Simulation summary

formula, space group, system, method, dimensionless electron–phonon coupling λel-ph, average distance an electron travels between collisions at 300 K [nm]
ZnTi, "Pmma, no. 51", on the lattice of TiAl, DFT-r2SCAN, 0.391, 3.387